Simulation summary

formula	system	theory	Ga(4s) character of the attached electron's orbital after anion fragmentation [%]	Cl(3p) character of the attached electron's orbital after anion fragmentation [%]	Ga(4p) character of the attached electron's orbital after anion fragmentation [%]	proportion of the fragmented anion's extra-electron orbital not accounted for by shells occupied in the isolated atoms [%]	root-mean-square radius of the orbital occupied by the excess electron in the dissociated anion [Å]
gaseous GaCl3(AsH3)	name: (arsine)trichlorogallium	ωB97M-V//ωB97X-D3(BJ)	36	34	23	6	2.0